With LDA on r2SCAN+rVV10 geometries, we obtain for a wurtzite-type Al₀.₆₇Sc₀.₃₃N(0001) capacitor with Ti-terminated TiN(111) electrodes at zero bias (8 cation planes thick, ordered alloy with zigzag chains of the rarer cation, rock-salt TiN strained to fit the film, abrupt single-domain model, with 1/3 N removed and 1/3 O added for each outermost cation at its top interface, polarized toward the top interface) (remark: not checked against measurements; the electrode is strained by up to 5.6%) a through-thickness electric field in the film (positive along P, negative against it) of 0.9 MV/cm.
With LDA on r2SCAN+rVV10 geometries, we obtain for ferroelectric orthorhombic (Pca2_1) Hf₀.₅Zr₀.₅O₂(001) sandwiched between short-circuited Si-terminated CoSi₂(001) electrodes (thickness 8 cation planes, ordered alloy, CoSi₂ (fluorite structure) strained to the film, abrupt single-domain model, P relative to cubic fluorite) (remark: not checked against measurements; the electrode is strained by up to 5.1%) a through-thickness electric field in the film (positive along P, negative against it) of 0.0 MV/cm.